Task: estimate the BEEF-vdW on rev-vdW-DF2 geometries result for an ordered monolayer of the thiol C2H6S (R-SH → RS* + ½ H2, R = ethyl) on bare Cu(111) (4.55 molecules per nm², 1 per cell) (remark: this kind of calculation missed its lab check; without the metal adatoms that real thiolates bind; such changes were mostly too negative).
Answer: overlayer-induced change in work function ΔW -1.10 eV